Calculated properties

Pd7In (space group I4/mmm) / r2SCAN / volume per atom: 15.5 Å^3/atom
ordered Ta0.75Nb0.25Ru (space group I4/mmm) / PET-MAD-S 1.6 (machine-learned potential) / G_H: 50.08 GPa / E_VRH: 138.7 GPa / second-order elastic constant C11: 261.0 GPa / second-order elastic constant C12: 176.4 GPa / second-order elastic constant C13: 169.7 GPa / second-order elastic constant C33: 247.7 GPa
1T-PtSe2 (space group P-3m1), +0.75% biaxial strain in the (0001) plane / r²SCAN+D3(BJ) / frequency of the lowest Γ-point optical mode (negative values denote imaginary frequencies): 173.8 cm^-1
HfPtVS6 (space group P-31c) / rev-vdW-DF2 / density of states within about 0.4 eV of the Fermi energy: 0.402 states/eV per atom / spin polarization ratio near the Fermi energy: 85.73 % / largest single-site spin moment (m_max): 1.082 Bohr magnetons / relative energy vs. P312 ordering: -0.344 meV/atom